{"compound": "β-Si₃N₄", "space_group": "P6₃/m", "system": "nitrogen vacancy paired with hydrogen in an interstitial position, 3-coordinate N site, mean N–Si bond length 1.73 Å, spin-only moments 1 μB (charge +1) and 0 μB (charge 0), charge 0 in a higher-lying local minimum", "method": "HSE06", "remark": "one charge is never the lowest (negative U)", "trap level Et − Ev (0/+) [eV]": 1.78, "trap depth Ec − Et (0/+) [eV]": 3.99}
{"compound": "clean Co(0001) surface", "system": "surface Co atom (bonded to 9 Co, and to Br of the adsorbate; level with the adsorbate-free surface's top heavy atom; one of 8 alike) beside reacted SiBr4 (split into BrSi (on Co) and 3 × Br (on Co)), adsorption density 1.19 nm⁻²", "method": "RPBE ΔSCF on r2SCAN+rVV10 geometries", "remark": "its lab check passed, but had no case like this; its calibration, in a metal, may not carry over; other products may be lower; about the mean of a spin-split line", "Co 2p3/2 core-level binding energy relative to EF (calibrated against one experimental peak) [eV]": 778.10}
{"compound": "the reaction SiF2I2* → SiFI2* + F* on Mo/Si-terminated tetragonal MoSi2(110)", "method": "rev-vdW-DF2", "remark": "the barrier may be too low, as DFT didn't follow the whole path", "r(Si···F) of the scissile bond in the transition structure [Å]": 3.32, "imaginary frequency of the transition state (magnitude, rigid slab) [cm-1]": 28, "q_Bader(ads) at the TS [e]": -1.02, "ZPE correction to the forward barrier [eV]": -0.02}
{"compound": "adsorbed SiH₃SiH₂SiH₂ on iPr-dad-precovered (0.6 nm⁻²) Co/Si-terminated CoSi(100)", "system": "1.56 nm² cell, iPr-dad: 1,4-diisopropyl-1,4-diazabutadiene", "method": "rev-vdW-DF2", "remark": "this method missed its lab check on clean surfaces; an adsorbed state may be short-lived", "formation energy (reference species: SiH₄(g), H₂(g)) [eV]": -3.50}
{"compound": "zinc blende ZnO with Y on 12.5% of the cation sites and compensating vacancies on 6.25% of the cation sites", "system": "stress-free, one quasi-random Zn39Y6O48 cell", "method": "r2SCAN+rVV10", "volume per cation [Å³]": 23.61}
{"compound": "the aqueous cleavage of the Si-Si bond of Si(OH)3-Si(SiH3)(GeH3)2 (a cluster model of SiGe) by OH⁻", "system": "3 further explicit waters, etchant at 1 mol/L, associative path", "method": "LC-ωPBE-D3(BJ)/SMD//B3LYP-D4", "remark": "this method missed its lab check", "largest free energy barrier at 25 °C measured from the reactants or any preceding minimum [kJ mol⁻¹]": 54.4, "log10 of the Eyring rate constant per bond (s⁻¹) at 25 °C and 1 M etchant": 3.3}
{"compound": "amorphous In-Ga-Zn oxide (In:Ga:Zn = 3:2:1)", "system": "Zn atom (bonded to 4 O; to 5 O without the defect; 2.32 Å from the defect) at an O vacancy (charge 0; the missing O was bonded to 1 Ga and 3 Zn; nearest metals Zn at 1.6 Å, Ga at 1.7 Å, Zn at 2.3 Å, Zn at 2.5 Å and In at 3.2 Å)", "method": "r2SCAN", "remark": "not checked against measurements; a learned potential made the glass; with the core hole its sign may differ", "Zn 1s BE shift (initial state only) vs. mean Zn BE of the defect-free film [eV]": 0.20, "initial-state ΔBE(Zn 1s) vs. the same atom without the defect [eV]": 0.51}
{"compound": "MoOCl4 adsorbed on Si-terminated Mo3Si(110) precovered with 17.7 Mo per nm²", "system": "1.35 nm² cell", "method": "optB88-vdW//rev-vdW-DF2", "remark": "the same calculation in rev-vdW-DF2 missed its lab check on clean surfaces; an adsorbed state may be short-lived; it may split as it lands", "surface binding energy of the adsorbate, Eb (negative if bound) [eV]": -7.82, "ΔΔE_ads vs. clean surface (positive = weaker binding) [eV]": -4.32}
{"compound": "Zn₇MgSe₈", "space_group": "F-43m", "system": "antimony-for-zinc substitution, atomically ordered alloy, substitution at the 4b Wyckoff site, 4 neighbouring Se atoms, average site–Se distance 2.47 Å", "method": "HSE06", "ZPL (h⁺ capture at q = 0) [eV]": 1.97, "relaxation energy E_rel (hole capture, initial charge 0) [eV]": 0.59, "mean energy of the phonons coupled to hole capture by a centre of charge 0 [meV]": 14, "lower limit on the Huang–Rhys factor for hole capture by a center of charge 0": 40.7, "classical barrier for nonradiative hole capture in charge state 0 [eV]": 0.81, "luminescence band maximum for radiative capture of a hole by the defect with charge 0 [eV]": 1.38}
{"compound": "TaKO₃", "space_group": "Pm-3m", "system": "cleavage along the (100) plane, cubic perovskite, interplanar spacing 2.00 Å at the cleavage plane, asymmetric termination with K+O on one face and Ta+O on the other", "method": "r2SCAN", "remark": "not checked against measurements", "theoretical cohesive strength for rigid-block separation [GPa]": 28.4, "opening displacement at peak traction [Å]": 0.45}
{"compound": "corundum (Al₂O₃)", "system": "calcium-for-aluminum substitution paired with a fluorine-for-oxygen substitution, charge +2, spin 1, about C1 symmetry, nucleus: Al with 6 O at 1.80 to 2.13 Å, 6.47 Å from the atom with the most spin", "method": "r2SCAN on HSE06 geometries", "remark": "the isotropic part lacks core polarization", "isotropic ²⁷Al HFCC [MHz]": -9.43, "b(²⁷Al) = (A∥ − A_iso)/2 [MHz]": 0.18}
{"compound": "protonolysis reaction Al(C₂H₅)₃(g) + CH₃SH(g) → Al(C₂H₅)₂(CH₃S)(g) + C₂H₆(g)", "method": "transition-state theory with Eckart tunneling on ωB97M-V//ωB97X-D3(BJ)", "remark": "this method missed its lab check on rates", "log10 of the high-pressure-limit rate constant (cm³ molecule⁻¹ s⁻¹) at 100 °C": -16.6, "log10 of the high-pressure-limit rate constant (cm³ molecule⁻¹ s⁻¹) at 200 °C": -16.3, "log10 of the high-pressure-limit rate constant (cm³ molecule⁻¹ s⁻¹) at 300 °C": -16.0, "log10 of the high-pressure-limit rate constant (cm³ molecule⁻¹ s⁻¹) at 400 °C": -15.7}